Computed values

rev-vdW-DF2 run on Si in place of one Ta atom 0.6 Å below the N-terminated ε-TaN(10-11) surface finished: Si height above the topmost atoms of the clean surface = -0.58 Å, off-center displacement of Si = 0.50 Å, shortest Si–N distance = 1.79 Å, Bader effective charge of Si = 1.12 e, largest atomic displacement in the host lattice = 0.20 Å
rev-vdW-DF2 run on Si-doped stepped Ir(211) (one dopant atom on the Ir site 0.7 Å below the surface) finished: Si height above the topmost atoms of the clean surface = -0.79 Å, off-center displacement of Si = 0.12 Å, shortest Si–Ir distance = 2.56 Å, Bader effective charge of Si = 0.91 e, largest atomic displacement in the host lattice = 0.18 Å